* YSc₃O₆ (301̄) (space group P2₁/m, #11), terminated by 2 O, with O beneath, from the bulk band edges: HSE ionization potential 7.39 eV
* Ag3CuIn4Te8 (space group P-4), neutral Te vacancy, site 4h at 0.24 0.25 0.13, Te-rich: r2SCAN+rVV10 defect formation energy 2.01 eV
* InTi₄N₃ (0001) (space group P6₃/mmc, #194), terminated by a half-occupied layer of In, with Ti beneath: r²SCAN tensile surface stress averaged over directions 4.0 N/m
* Sr₂Cu₃O₄Cl₂ (103) (space group I4/mmm, #139), terminated by a half-occupied layer of Cu, with O₂Cl beneath, from the bulk band edges: HSE electron affinity 2.94 eV
* L12 ScAl3 (space group Pm-3m), dilute Ir solute: r²SCAN (remark: it replaces Al; with a chemical potential of -0.33 eV for the replaced atom) heat of solution from its element -1.72 eV
* Ti₀.₈₇₅V₀.₁₂₅O₂ (space group P4₂/mnm, #136), random solid solution: r2SCAN+U (remark: The cell didn't keep the structure that is given, since the atoms of one kind of site moved 0.10 Å together, so its values are those of a distorted form) mean lengths of the given structures bonds (V–O) 1.94 Å, mean lengths of the given structures bonds (Ti–O) 1.96 Å
* orthorhombic distrontium silicide, C_Si: HSE transition level above valence band (+1/0) 0.66 eV, transition level below conduction band (+1/0) 0.16 eV
* β-gallium sesquioxide, Fe_Ga-Hᵢ: r²SCAN binding energy (positive if they attract) (Fe_Ga(+1) + H_i(+1) → Fe_Ga–H_i(+2)) -0.39 eV, binding energy (positive if they attract) (Fe_Ga(0) + H_i(+1) → Fe_Ga–H_i(+1)) 0.04 eV, binding energy (positive if they attract) (Fe_Ga(-1) + H_i(+1) → Fe_Ga–H_i(0)) 0.66 eV
* beta-trisilicon tetranitride, Hᵢ-Hᵢ: HSE transition level above valence band (+2/0) 1.39 eV, transition level below conduction band (+2/0) 4.38 eV, transition level above valence band (0/-2) 5.03 eV, transition level below conduction band (0/-2) 0.75 eV
* Li₈N₂Se (space group I4₁md, #109), F_Se: r2SCAN with HSE06 band edges transition level above valence band (+1/0) 1.76 eV, transition level below conduction band (+1/0) 1.24 eV, transition level above valence band (0/-1) 2.60 eV, transition level below conduction band (0/-1) 0.40 eV
* Zr₂GaC (space group R3̄m, #166): r²SCAN energy of formation -0.82 eV per atom
* orthorhombic LVOP (001), terminated by a half-occupied layer of O, with V, O, P, Li₂O₄, P, O, V and 4 O beneath: r2SCAN+U outer atoms move out from slab middle (O) 0.00 Å
* BiScWO₆ (0001) (space group P3̄1c, #163), terminated by a half-occupied layer of Bi, with 3 O beneath, from the bulk band edges: HSE electron affinity 2.94 eV
* CsRbPtH₂ (space group R3m, #160), Vac_Pt, defect formation energy minimized over growth conditions: r2SCAN+rVV10 with HSE06 band edges formation energy with Fermi level in mid gap 0.86 eV
* Nb₅GaSb₂ (110) (space group I4/mcm, #140), terminated by 2 Nb, with Sb beneath: r²SCAN work function 3.88 eV
* Pt₂SnSe₆ (space group C2/m, #12): HSE theoretical layer band gap 1.72 eV